DFT results

MgAu2Ga (Fm-3m), +0.8% biaxial strain in the (001) plane / r²SCAN / ρ: 11.98 g cm⁻³ / average nearest-neighbor distance: 2.801 Å / shortest center-to-vertex distance in the Mg coordination polyhedron: 2.801 Å / d_max from Mg to its first coordination shell: 2.801 Å / lattice strain perpendicular to the (001) planes: -1.798 %
AuCu2GeTe4 (P1) / r²SCAN / computed band-gap energy: 0.00 eV
Ga2Al3AsSb4 (Cm) / TPSSh / computed band-gap energy: 1.09 eV
La2GaAl2Ge (P-6m2) / HSEsol / electronic DOS in a window of about ±0.2 eV centered on the Fermi energy: 0.350 states/eV per atom
Ni8GaGe2 (Immm) / PBEsol / bulk modulus B: 193 GPa
Cu2HgSiSeS2Te (Cm), +2% uniaxial strain along [001] / r²SCAN (remark: doubtful) / electron effective mass m*: 0.15 m0
RhTeBr (R3m) / LDA / electron effective mass m*: 0.54 m0
Cd2HgMg2S4Se (C2), C2 order with 56% unlike pairs / HSE06 / computed band-gap energy: 0.99 eV
Na2ZnSiSe4 (I-42m) / PBEsol / cell volume per atom: 25.8 A^3/atom
scandium(III) selenide (Fddd), -1.5% uniaxial strain along [001] / r²SCAN (remark: doubtful) / electron effective mass m*: 0.44 m0
SrCuSn (P6_3/mmc) / HISS+SOC / computed band-gap energy: 0.00 eV
Sc5FePd4 (P4/mmm) / SevenNet-l3i5 (machine-learned potential) / softest optical mode frequency at q = 0 (negative if unstable): 26.18 cm-1